Crystal; Space group; Case; Method; Result
Ag4Ni5; I4/mmm; -; PBEsol; volume 13.2 Å3/atom
BiCuHf2N4; Cmcm; -; PBEsol; "mass density 11.26 g/cc; average nearest-neighbor distance ⟨dNN⟩ 2.074 Å; lattice parameter a 3.269 Å; b-axis lattice constant 10.89 Å; unit-cell parameter c 11.37 Å; avg. NN distance at the Bi site (2 neighbors) 2.299 Å"
Ta5Cr2; R-3m; +0.75% biaxial strain in the (0001) plane; WC; N(E) within ~0.2 eV of EF 1.057 states/eV per atom
TiPd; P4/nmm; -; r²SCAN; "mass density 8.130 g/cc; average nearest-neighbor distance ⟨dNN⟩ 2.614 Å; lattice parameter a 3.230 Å; unit-cell parameter c 6.040 Å; avg. NN distance at the Pd site (14 neighbors) 2.919 Å"